According to r²SCAN+U, tetragonal Co2FeF6 (P4_2/mnm, #136) has a mean net atomic charge of Co from Bader analysis of 1.56 e, a mean net atomic charge of Fe from Bader analysis of 1.61 e and a mean net atomic charge of F from Bader analysis of -0.79 e.
At the r²SCAN+rVV10 level, monoclinic LiBa2NpS6 (C2/m, #12) shows a formation energy from the elements of -1.69 eV/atom.
At the r²SCAN+rVV10 level, orthorhombic La5Si2P2 (Cmce, #64) shows a product of resistivity and electron mean free path along the least favourable axis of 38.0 ×10⁻¹⁶ Ω m² and a degree of spin polarization of the current of 16 %.
According to r²SCAN, Cr3Se3S (Cm) has a magnetic moment on the sulfur atom of -0.11 μB.
At the r²SCAN level, monoclinic Sc4Nb2In3N3 (C2/c, #15) shows a mean atoms-in-molecules (AIM) basin volume for Sc of 10.6 Å3, a mean atoms-in-molecules (AIM) basin volume for Nb of 16.3 Å3, a mean atoms-in-molecules (AIM) basin volume for In of 27.9 Å3 and a mean atoms-in-molecules (AIM) basin volume for N of 12.8 Å3.
At the r²SCAN level, tetragonal VNi9Cu2 (P4/mmm, #123) shows an atomic volume of 10.8 Å^3/atom.
According to r²SCAN, tetragonal Fe2NbGa (P4/mmm, #123) has an atomic volume of 13.6 Å^3/atom.
According to r²SCAN+rVV10, monoclinic Tl2Pb3PaSe6 (C2/m, #12) has a Pa 6d orbital occupancy per atom of 2.4, a Pa 5f orbital occupancy per atom of 1.8, an occupied Pa 5f band centre relative to the VBM of -0.91 eV, a Se 4p orbital occupancy per atom of 4.5 and an occupied Se 4p band centre relative to the VBM of -3.03 eV.
According to r²SCAN, Ca2LaCu4Si4 (Immm) has a partial DOS of Ca 3d states at E_F per eV and Ca atom of 0.38, a partial DOS of La 5d states at E_F per eV and La atom of 0.69, a partial DOS of La 4f states at E_F per eV and La atom of 0.076, a partial DOS of Cu 3d states at E_F per eV and Cu atom of 0.13 and a partial DOS of Si 3p states at E_F per eV and Si atom of 0.47.
At the r²SCAN level, YPt2GaGe (P4/nmm) shows a 400–700 nm absorption cross section per volume of a sphere in water in the small-particle limit of 22 μm²/μm³ and a 700–1350 nm absorption cross section per volume of a sphere in water in the small-particle limit of 5.1 μm²/μm³.
According to r²SCAN, tetragonal Ba2Au5Si2 (P4/mmm, #123) has an atomic volume of 26.5 Å^3/atom.
At the r²SCAN level, tetragonal Ti4TaAl5 (P4/mmm, #123) shows an elastic constant C11 of 250 GPa, an elastic constant C12 of 55.6 GPa, an elastic constant C13 of 91.4 GPa, an elastic constant C33 of 195 GPa, an elastic constant C44 of 125 GPa and an elastic constant C66 of 40.9 GPa.
According to r²SCAN, rhombohedral caesium iodate (R3m, #160) has a mean net atomic charge of Cs from Bader analysis of 0.89 e, a mean net atomic charge of I from Bader analysis of 2.63 e and a mean net atomic charge of O from Bader analysis of -1.17 e.
At the r²SCAN level, TaNb5W4 (P4/mmm) shows a DOS(E_F) of 0.84 per eV per atom.
At the r²SCAN level, orthorhombic Zr2Ni3Ga5 (Cmc2_1, #36) shows a Ga 4p orbital occupancy per atom of 2.3 and a centroid of the occupied Ga 4p PDOS (E_F = 0) of -3.49 eV.
According to r²SCAN, monoclinic NbRh2Pt6 (C2/m, #12) has a first-neighbor distance r(Nb–Pt) of 2.72 Å, a first-neighbor distance r(Nb–Rh) of 2.72 Å and a nearest-neighbour spacing d(Pt–Pt) of 2.73 Å.